Computed values

crystal & space group & method & remark & result \\
\hline
monoclinic InTe$_2$ & C2/m & r²SCAN+rVV10 & - & compression modulus 27 GPa \\
orthorhombic AgBr$_3$Hg & Cmc2$_1$ & r²SCAN+rVV10 & - & hole effective mass along [010] 1.5 m0; hole effective mass along c 1.7 m0; m$_h$* along a 3.4 m0 \\
cubic AlFe$_4$Sc & F-43m & DFT-r2SCAN & - & shear modulus 61.0 GPa; tensile modulus 153 GPa; negative ratio of transverse to axial strain 0.25; mass per unit volume 5.95 g cm⁻³; bulk modulus (K) 102 GPa; elastic anisotropy (universal index) 0.78 \\
orthorhombic HfN$_5$Sc$_4$ & Immm & DFT-r2SCAN & metallic, and in good metals electrons carry most of the heat & Pugh ratio (K/G) 1.27; speed of sound (longitudinal) 8.62 km/s; shear wave velocity 5.35 km/s; v$_m$ 5.90 km/s; Debye temperature θ$_D$ 780 K; theoretical minimum κ$_L$ 2.1 W m⁻¹ K⁻¹ \\
tetragonal Rb2KScF6 & - & DFT-r2SCAN & - & Rb 4p electron count per atom (filled states) 6.0; rubidium 4p band centre (filled states only, valence band top at zero) -6.88 eV; K 3p electron count per atom (filled states) 6.0; potassium 3p band centre (filled states only, valence band top at zero) -8.93 eV; Sc 3d electron count per atom (filled states) 1.0; scandium 3d band centre (filled states only, valence band top at zero) -1.42 eV \\
CsInGe & P4/nmm & DFT-r2SCAN & - & absorption cross section per unit volume of a small sphere in water from 400 to 700 nm 13 μm²/μm³; absorption cross section per unit volume of a small sphere in water from 700 to 1350 nm 3.5 μm²/μm³ \\
tetragonal Al$_9$LaNi$_2$ & I4$_1$/amd & DFT-r2SCAN & - & mean atomic volume 16.1 Å3/atom \\
tetragonal STa$_2$ & P4/nmm & r²SCAN+rVV10 & - & unscreened free-electron (Drude) plasma energy 3.55 eV; minimum unscreened plasma energy over polarizations 2.64 eV; lowest plasmon energy 22.86 eV; −ε′/ε″ (633 nm) 0.24; solar-weighted absorptance of an optically thick sample 42 %; VLT (10 nm film) 29 % \\